{"formula": "TaNbN2", "sg": "Cm", "case": "at 12 GPa", "xc": "r2SCAN meta-GGA", "average DOS within approximately ±0.2 eV of the Fermi level [states/eV per atom]": 0.236}